Calculated properties

With r2SCAN+SOC, we obtain for Rh2Pd [I4/mmm] a N(E) within ~0.2 eV of EF of 1.706 states/eV per atom and a Fermi velocity averaged over the Fermi surface of 3.325 10⁵ m/s.
With PBEsol, we obtain for the (010) surface of ScCr2Te4 [C2/m] (9.9 Å film) a N(E) within ~0.2 eV of EF of 0.471 states/eV per atom, a spin polarization around the Fermi energy of 61.13 % and a largest on-site spin moment of 3.418 Bohr magnetons.
With PBEsol, we obtain for a (0 0 1)-oriented Sc4O5 surface [I4/m] (4.3 Å film) a N(E) within ~0.2 eV of EF of 0.579 states/eV per atom.
With HISS+SOC, we obtain for the (11-20) surface of Au2SnSb [R3m] (10.3 Å film) (remark: doubtful) a N(E) within ~0.2 eV of EF of 0.277 states/eV per atom.
With SCAN+rVV10, we obtain for the (100) surface of ErOs2Si2 [I4/mmm] (4.1 Å film) (remark: doubtful) a N(E) within ~0.2 eV of EF of 0.702 states/eV per atom.
Calculations on the (0001) surface of TiTa6Nb2 [P-3m1] (17.0 Å film) with HSE06 yield a N(E) within ~0.2 eV of EF of 1.155 states/eV per atom.
Calculations on a (1 1 0)-oriented AuCu surface [Pm-3m] (4.3 Å film) with r2SCAN+SOC (remark: doubtful) yield a N(E) within ~0.2 eV of EF of 0.368 states/eV per atom.
With mBEEF, we obtain for a (1 0 0)-oriented YbMn2Ge2 surface [I4/mmm] (7.8 Å film) (remark: 4f moments left out) a N(E) within ~0.2 eV of EF of 0.794 states/eV per atom, a spin polarization around the Fermi energy of -22.83 % and a largest on-site spin moment of 3.502 Bohr magnetons.
Calculations on calcium copper oxychloride [I4/mmm] with HSE06 yield a N(E) within ~0.2 eV of EF of 0.090 states/eV per atom.
Calculations on a (11-20)-oriented Ti4InGeC2 surface [P-6m2] (6.2 Å film) with r2SCAN+SOC yield a N(E) within ~0.2 eV of EF of 0.647 states/eV per atom.
With r²SCAN, we obtain for a (1 1 0)-oriented V2Pd5 surface [C2/c] (8.7 Å film) a N(E) within ~0.2 eV of EF of 0.803 states/eV per atom, a spin polarization around the Fermi energy of 38.34 % and a largest on-site spin moment of 1.947 Bohr magnetons.
Calculations on a (101) surface slab of molybdenum disilicide (about 12 Å thick, with Ge for the outermost Si) with PBEsol+SOC yield a N(E) within ~0.2 eV of EF of 0.489 states/eV per atom.
With r²SCAN, we obtain for the (110) surface of Sc2Au3Ag [P4mm] (7.4 Å film) a N(E) within ~0.2 eV of EF of 0.676 states/eV per atom.
With HSE06, we obtain for a (1 1 0)-oriented Pd2InAl surface [P4/mmm] (17.3 Å film) a N(E) within ~0.2 eV of EF of 0.270 states/eV per atom.
With vdW-DF-C09, we obtain for the (11-20) surface of Sb3Te2 [R-3m] (10.5 Å film) a N(E) within ~0.2 eV of EF of 0.430 states/eV per atom.
Calculations on the (11-20) surface of Zr4Sn2CN [P-3m1] (5.0 Å film) with r2SCAN+rVV10+SOC yield a N(E) within ~0.2 eV of EF of 0.620 states/eV per atom.